First-principles data

1. Tl5I2Br3 [C2/m]: r²SCAN+rVV10 atomic volume 38.3 A^3/atom
2. Rb2CdPuS4 [P2/m]: r²SCAN+rVV10 atomic volume 26.5 A^3/atom
3. Fe4O3F5 [Pc]: r²SCAN+U atomic volume 11.2 A^3/atom
4. Tl3Sc3PaS8 [R-3m]: r²SCAN+rVV10 atomic volume 25.1 A^3/atom